{"formula": "tetragonal MnCoTe2", "sg": "P-4m2", "case": "2D sheet, 3 ML", "xc": "r2SCAN+rVV10", "net spin moment [μB/atom]": 1.34}
{"formula": "Zr2FeIn", "sg": "P4/mmm", "case": "(110) surface, 6.7 Å film", "xc": "hybrid DFT (HSE06)", "remark": "doubtful", "net spin moment [μB/atom]": 0.15}
{"formula": "TiV3O8", "sg": "Immm", "xc": "r2SCAN-L", "net spin moment [μB/atom]": 0.25}
{"formula": "tetragonal YVGe(1 0 0)", "sg": "P4/nmm", "case": "3.9 Å thin film", "xc": "DFT (PBEsol)", "net spin moment [μB/atom]": 0.11}
{"formula": "orthorhombic FeRuZn6", "sg": "Cmcm", "xc": "DFT (PBEsol)", "remark": "not the ground state", "net spin moment [μB/atom]": 0.24}
{"formula": "rhombohedral LaScTi2O6", "sg": "R3", "xc": "r2SCAN+rVV10", "net spin moment [μB/atom]": 0.20}
{"formula": "orthorhombic ZrNbFe2Co2", "sg": "Imm2", "xc": "BLYP", "remark": "doubtful", "net spin moment [μB/atom]": 0.51}
{"formula": "rhombohedral Fe4CoAl2(0001)", "sg": "R-3m", "case": "11.5 Å thin film", "xc": "DFT (LDA)", "net spin moment [μB/atom]": 1.10}
{"formula": "CaLa2O2", "case": "slab model of the (101) surface, about 12 Å thick, orientation given in the ordered crystal's axes, with praseodymium in place of the outermost lanthanum", "xc": "DFT (PBEsol)", "remark": "doubtful", "net spin moment [μB/atom]": 0.35}
{"formula": "tetragonal CaMnIrGe2(1 0 0)", "sg": "I-4m2", "case": "6.0 Å thin film", "xc": "hybrid DFT (HSE06)", "net spin moment [μB/atom]": 0.78}
{"formula": "orthorhombic Y2FeIrGa4(1 1 0)", "sg": "Amm2", "case": "8.9 Å thin film", "xc": "DFT (r2SCAN)", "remark": "not the ground state", "net spin moment [μB/atom]": 0.31}
{"formula": "monoclinic ordered CrGaSe2.5S0.5", "sg": "Cm", "xc": "optB88-vdW", "net spin moment [μB/atom]": 0.60}